First-principles data

CrPt2Au intermetallic in P4/mmm, 197Au Mössbauer spectroscopy by r2SCAN meta-GGA -> quadrupole splitting ΔEQ of Au -0.78 mm/s, electric field gradient (EFG) Vzz at gold nuclei -7.34 ×10²¹ V/m², EFG asymmetry (Au) 0.00
amorphous Si2N2O, N vacancy, mean over sites by HSE06 hybrid DFT (remark: this method failed its lab check in oxides; a learned potential made the glass) -> effective Hubbard correlation energy U of the defect in the 0 charge state 0.31 eV
BaAu2GaSn intermetallic in I-4m2, 197Au Mössbauer spectroscopy by r2SCAN meta-GGA -> quadrupole splitting ΔEQ of Au 0.91 mm/s, electric field gradient (EFG) Vzz at gold nuclei 8.56 ×10²¹ V/m², EFG asymmetry (Au) 0.17
Sr2OI2 in Ibam, holes in the valence band by HSE06+SOC -> thermoelectric power at 600 K and a carrier density of 1e+18 cm⁻³ 643 μV/K, thermoelectric power at 600 K and a carrier density of 1e+19 cm⁻³ 446 μV/K, thermoelectric power at 600 K and a carrier density of 1e+20 cm⁻³ 261 μV/K, thermoelectric power at 600 K and a carrier density of 1e+21 cm⁻³ 115 μV/K
Sc4Ni2Ir intermetallic in R-3m by r2SCAN meta-GGA -> electric field gradient (EFG) Vzz at iridium nuclei 1.21 ×10²¹ V/m², EFG asymmetry (Ir) 0.00
K2NiBr2Cl2 in Fmmm by r²SCAN+U+rVV10 -> K 3p orbital occupancy per atom 6.0, potassium 3p band centre (filled states only, valence band top at zero) -12.02 eV, Ni 3d orbital occupancy per atom 8.2, nickel 3d band centre (filled states only, valence band top at zero) -3.97 eV, Br 4p orbital occupancy per atom 5.6, bromine 4p band centre (filled states only, valence band top at zero) -1.27 eV
Nb2SiTe4 in P2_1/c, arsenic-for-tellurium substitution (As(Te)), atomic position 4e: 0.38, 0.52, 0.62 by HSE06 hybrid DFT -> transition level ε(-1/0) measured from the VBM 0.06 eV, transition level ε(-1/0) measured down from the CBM 0.31 eV
calcium iridium silicide Ca3IrSi3 in Cmcm by r2SCAN meta-GGA -> electric field gradient (EFG) Vzz at iridium nuclei 25.7 ×10²¹ V/m², EFG asymmetry (Ir) 0.54, magnitude of the Ir quadrupole coupling constant 508 MHz, max. NQR freq. (Ir) 266 MHz
a-Al0.8Ta0.2O1.7/GaN insulator-semiconductor interface by r2SCAN meta-GGA (remark: a learned potential made the glass) -> density ρ of the insulating film 4.182 g/cm³, electronic contribution to the insulator's dielectric constant 2.951
SbAsTe3 in C2/m by r²SCAN+SOC (remark: The undoped crystal's own electrons and holes change the coefficient by 10 μV/K or more up to 10¹⁸ per cm³ at 300 K, up to 10¹⁹ at 600 K and up to 10²⁰ at 900 K, and the second set's often at heavier doping and lower temperature too. Those values, of which some even have their sign reversed, hang on the gap, and on giving electrons and holes the same relaxation time. r2SCAN usually makes a gap too narrow. HSE06 gives these bands a gap of 0.35 eV) -> thermoelectric power of the undoped crystal at 600 K with density-of-states scattering 7 μV/K
yttrium iridium zinc carbide Y2IrZnC in P4/mmm, 193Ir Mössbauer spectroscopy by r2SCAN meta-GGA -> quadrupole splitting ΔEQ of Ir -9.37 mm/s, electric field gradient (EFG) Vzz at iridium nuclei -60.7 ×10²¹ V/m², EFG asymmetry (Ir) 0.00
MoN contact on InAs (100) by r2SCAN meta-GGA -> interfacial energy 1.03 J/m2
CrPd3 in I4/mmm by r²SCAN+SOC -> orbital contribution to the Cr magnetic moment with spins oriented along the c axis 0.010 μB, μ_orb of Cr (spins ∥ [110]) 0.022 μB
lithium barium germanide LiBaGe2 in Pnma, holes in the valence band by HSE06+SOC -> max. power factor/τ (T = 600 K) 0.086 ×10¹⁰ W/(m K² s), max. power factor/τ (T = 900 K) 0.23 ×10¹⁰ W/(m K² s)
Zn4SeS3 in P-43m, manganese-for-zinc substitution (Mn(Zn)), optimal growth conditions for forming the defect by r²SCAN with HSE06 band edges -> charge-state +1 formation energy (EF at the VB maximum) 0.02 eV, charge-state 0 formation energy (EF at the VB maximum) 0.15 eV
Zn2OS in I-42d, fluorine-for-oxygen substitution (F(O)), optimal growth conditions for forming the defect by r²SCAN with HSE06 band edges -> formation energy for EF in the middle of the band gap -0.20 eV
NbP (001) on top of hexagonal NbN (10-10) by r²SCAN+rVV10 (remark: the work of separation and contact potential missed their lab checks) -> ideal work of separation 2.61 J/m2, work function of NbP minus that of NbN -0.96 eV
Hg2P2O7·2H2O in P-1, native hydrogen interstitial (H(i)) by r²SCAN with HSE06 band edges -> ZPL energy for hole capture by the 0 charge state 2.93 eV, lattice relaxation energy for hole capture by the 0 charge state 1.26 eV, average vibrational quantum for hole capture by a center of charge 0 63 meV, classical hole capture barrier (q = 0) 0.56 eV, photoluminescence peak energy for radiative recombination of a valence-band hole with the defect in charge state 0 1.68 eV, luminescence band width at 300 K for capture of a hole by the defect with charge 0 0.72 eV
niobium vanadium sulfide Nb3VS6 in P6_322 by r²SCAN+SOC -> magnetocrystalline anisotropy energy per unit volume -0.020 MJ/m³, magnetocrystalline anisotropy (MCA) -0.022 meV per magnetic atom
MnFe5Rh6 in Cmmm by r²SCAN+SOC -> orbital moment μL of Mn for b-axis magnetisation 0.016 μB, orbital contribution to the Mn magnetic moment with spins oriented along the c axis 0.017 μB
Bi4GeS7 in Cm, electron transport by HSE06+SOC -> maximum power factor per unit relaxation time (PF/τ) for Seebeck magnitudes ≥ 100 μV/K at 900 K 11 ×10¹⁰ W/(m K² s)
CrP4 in C2/c by r²SCAN+SOC -> magnetocrystalline anisotropy energy per unit volume 0.0004 MJ/m³, magnetocrystalline anisotropy (MCA) 0.0002 meV per magnetic atom
RbZn(HSeO3)2Cl in P2/c, vacant hydrogen site (Va(H)) by HSE06 hybrid DFT -> transition level ε(0/+1) measured from the VBM 1.00 eV, transition level ε(0/+1) measured down from the CBM 4.91 eV, transition level ε(-1/0) measured from the VBM 1.62 eV, transition level ε(-1/0) measured down from the CBM 4.28 eV
potassium copper chloride KCu2Cl4 in Fddd by r2SCAN meta-GGA -> spin-wave stiffness constant D 197 meV Å², exchange constant A 0.48 pJ/m